DFT results

| Crystal | Space group | Case | Method | Remark | net μ_spin per cell [μ_B] | Maximum site-projected spin moment [μ_B] |
|---|---|---|---|---|---|---|
| Hf2TiGeO8 | No. 47 | neutral Hf vacancy (V_{Hf}) (site 1 of 2), cell size N_atoms = 36 | mBEEF | - | 4 | 0.570 |
| RbZn4P3 | R-3m | neutral P vacancy (4-fold site), 32-atom cell | HSE06 hybrid DFT | doubtful | 0.500 | 0.045 |
| rhombohedral LaGaO3 | No. 167 | Hg incorporated on the Ga sublattice (Hg_{Ga}), 1-in-6 replacement | SCAN+rVV10 | - | 1 | 0.204 |
| NaLiTe | No. 62 | P incorporated on the Te sublattice (P_{Te}), 1-in-8 replacement | DFT (PBEsol) | - | 0.936 | 0.187 |
| ZnSiO3 ilmenite | - | Ag incorporated on the Zn sublattice (Ag_{Zn}), 1-in-8 replacement | mBEEF | - | 1 | 0.476 |
| Na4AgCl5 | No. 12 | Te incorporated on the Cl sublattice (Te_{Cl}) (site 2 of 3), 1-in-15 replacement | LAK | - | 1 | 0.449 |
| LaSF | P-6m2 | Se substituting for F, 1 in 18 | DFT (PBEsol) | - | 1 | 0.306 |
| BaNb2O6 | No. 12 | neutral interstitial Cu (Cu_{i}), cell size N_atoms = 27 | r2SCAN+D3(BJ) | - | 1 | 0.263 |
| Sc3PdAg3O8 | No. 12 | neutral Sc vacancy (V_{Sc}) (site 2 of 2), cell size N_atoms = 30 | OFR2 | - | 3 | 0.550 |
| perovskite CrMn2SbO6 | - | neutral Sb vacancy (V_{Sb}), cell size N_atoms = 40 | DFT (PBEsol) | not the ground state | 47 | 4.056 |
| NbBr2I2 | No. 71 | Te incorporated on the I sublattice (Te_{I}) (site 1 of 2), 1-in-16 replacement | HLE17 | - | 0.990 | 0.544 |
| rhombohedral BN | - | Si incorporated on the N sublattice (Si_{N}), 1-in-32 replacement | r2SCAN+rVV10 | - | 1 | 0.191 |
| Cs4HClBr2 | No. 10 | Te incorporated on the Br sublattice (Te_{Br}) (site 2 of 2), 1-in-8 replacement | r2SCAN+D4 | - | 1 | 0.770 |
| epsilon-FeSi | P213 | Sn substituting for Fe, 6.25% Sn | AK13 | doubtful: the moment doesn't fit the electron count, so bands are partly filled on this k-mesh | 9.837 | 1.136 |
| SiO2 | No. 12 | As incorporated on the Si sublattice (As_{Si}) (site 1 of 3), 1-in-12 replacement | DFT (PBEsol) | - | 1 | 0.219 |
| SrCu4Sn | No. 216 | Fe incorporated on the Cu sublattice (Fe_{Cu}), 1-in-16 replacement | SCAN+rVV10 | - | 3 | 2.875 |